{"formula": "Co(0001) coating on Y2O3(110)", "xc": "r2SCAN+rVV10", "interface spacing [Å]": 2.03}
{"formula": "junction between Ga0.5625Al0.4375N and AlN grown on AlN(0001)", "xc": "HSE06 + spin-orbit coupling", "conduction band lineup (AlN measured from Ga0.5625Al0.4375N) [eV]": 0.896, "calculated band gap Eg of Ga0.5625Al0.4375N [eV]": 4.26, "calculated band gap Eg of AlN [eV]": 5.64}
{"formula": "K2S(110) [Fm-3m]/RbI(110) [Fm-3m] interface", "xc": "r2SCAN+rVV10 with HSE06 band edges", "valence band lineup (K2S measured from RbI) [eV]": 1.50, "conduction band lineup (K2S measured from RbI) [eV]": 0.254}
{"formula": "CoAl(110) coating on Ta-terminated tungsten carbide-structured TaN(10−12)", "xc": "r2SCAN+rVV10", "work of separation (WoS) [J m-2]": 3.75, "Wad (capped at 2γ_metal) [J m-2]": 3.75, "wetting angle [deg]": 66.2, "interface spacing [Å]": 2.03}
{"formula": "Fe3Si(110) [Fm-3m] on a FeCo(110) [Pm-3m] substrate", "xc": "r2SCAN+rVV10", "work of interfacial separation [J m-2]": 5.49, "smallest cross-interface atomic separation [Å]": 2.40, "Φ(Fe3Si) − Φ(FeCo) [eV]": -0.218}
{"formula": "WC/BeTe(001) Schottky junction", "xc": "r2SCAN with HSE06 band edges", "remark": "this method failed a lab check: a barrier's change between two contacts on one III–V crystal; this method failed a lab check: a barrier's change between two nitrides or other such compounds on Si or Ge", "barrier height ΦBn [eV]": 2.19, "barrier height ΦBp [eV]": 0.217}
{"formula": "Mo2B(001) [I4/mcm] on a TbN(100) [Fm-3m] substrate", "xc": "r2SCAN+rVV10", "smallest cross-interface atomic separation [Å]": 2.11, "interface dipole barrier [eV]": 2.13}
{"formula": "MoSe2(0001) [P63/mmc]/AgScSe2(10-10) [P-3m1] interface", "xc": "r2SCAN+rVV10 with HSE06 band edges", "valence band lineup (MoSe2 measured from AgScSe2) [eV]": 0.350, "conduction band lineup (MoSe2 measured from AgScSe2) [eV]": 0.400}
{"formula": "MgGeN2(100) [Pna21]/ScAlN2(110) [Pmc21] [wurtzite (10-10)] interface, lattice match 2", "xc": "r2SCAN+rVV10 with HSE06 band edges", "valence band lineup (MgGeN2 measured from ScAlN2) [eV]": -0.0935, "conduction band lineup (MgGeN2 measured from ScAlN2) [eV]": -0.138}
{"formula": "Li(110) [Im-3m] on a PrB6(111) [Pm-3m] substrate", "xc": "r2SCAN+rVV10", "work of interfacial separation [J m-2]": 1.46, "smallest cross-interface atomic separation [Å]": 2.23, "Φ(Li) − Φ(PrB6) [eV]": -0.879}
{"formula": "LiB3O5(100) [Pna21]/CuI(110) [F-43m] interface", "xc": "r2SCAN+rVV10 with HSE06 band edges", "valence band lineup (LiB3O5 measured from CuI) [eV]": -4.76, "conduction band lineup (LiB3O5 measured from CuI) [eV]": 1.11}
{"formula": "PdCu3(111) [Pm-3m] on top of Na2Te(111) [Fm-3m]", "xc": "r2SCAN+rVV10 with HSE06 band edges", "remark": "this method failed a lab check: a barrier's change between two metals on one substrate", "barrier height ΦBn [eV]": 0.806, "barrier height ΦBp [eV]": 1.91}
{"formula": "Sc4VCr7B8C4", "sg": "No. 38", "xc": "r2SCAN meta-GGA", "heat of formation [eV/atom]": -0.48}
{"formula": "Al(111) coating on YAlO3(001)", "xc": "r2SCAN+rVV10 with HSE06 band edges", "barrier height ΦBn [eV]": 2.82}
{"formula": "Ti(10-11) [P63/mmc] on a ZnSnAs2(110) [I-42d] substrate", "xc": "r2SCAN+rVV10", "smallest cross-interface atomic separation [Å]": 2.48, "interface dipole barrier [eV]": -0.727}
{"formula": "Ru(0001)/1L-GeSe contact", "xc": "r2SCAN+rVV10 with HSE06 band edges", "remark": "the sheet didn't stay whole; this method failed a lab check: a barrier's change between two contacts, against spectra", "barrier height ΦBn [eV]": 0.877, "barrier height ΦBp [eV]": 0.993}